La6Mg23Ru in Fm-3m | r²SCAN | perceptual lightness L*: 87 | CIELAB a*: 0.00 | b*: 5 | colour coordinate C* (CIELAB): 5
B2 ZrRu in Pm-3m | r²SCAN | perceptual lightness L*: 76 | CIELAB a*: 2 | b*: 2 | colour coordinate C* (CIELAB): 3
Ti5Si2Bi in I4/mcm | r²SCAN | perceptual lightness L*: 75 | CIELAB a*: 0.00 | b*: 5 | colour coordinate C* (CIELAB): 5
Sm2Cu2In in P4/mbm | r²SCAN | perceptual lightness L*: 74 | CIELAB a*: 0.00 | b*: 1 | colour coordinate C* (CIELAB): 1